Calculated properties

| Formula | Symmetry | System | Method | Result |
|---|---|---|---|---|
| Cr2KLi2NaSe8Ti2 | No. 12 | - | PBEsol | density of states within about 0.4 eV of the Fermi level 0.429 states/eV per atom; spin polarisation near the Fermi level 64.42 %; largest spin moment on one atom 2.879 μB; energy of mixing from NaLiTiCrSe4 and KLiTiCrSe4 in the P2/m structure 4.836 meV/atom |
| Cu4YZn2 | No. 139 | neutral Y-on-Cu antisite, 28-atom cell, μi = μi(pure element) | PET-OMAD-S (machine-learned potential) | formation energy 1.5 eV |